First-principles data

| formula | symmetry | theory | computed E$_{gap}$ [eV] |
|---|---|---|---|
| Hg2CdZnSe4 | P-42m | DFT-r2SCAN | 0.27 |